First-principles data

[DFT-r2SCAN] Y3Au2Ga9 (space group Immm, No. 71): Ga–Ga nearest-neighbor distance = 2.49 angstrom, shortest Au–Ga distance = 2.60 angstrom, shortest Y–Ga distance = 3.03 angstrom
[r2SCAN+U] MnZr4(PO4)6 (space group R-3, No. 148): shortest P–O distance = 1.51 angstrom, shortest Zr–O distance = 2.01 angstrom, shortest Mn–O distance = 2.28 angstrom